Calculated properties

compound; space group; method; ρ [g/cc]; decomposition energy ΔE_d (compound minus competing phases) [meV atom⁻¹]; E_coh [eV per atom]
Mg5O4(O2); I4/mmm; r2SCAN; 3.40; 204; 4.83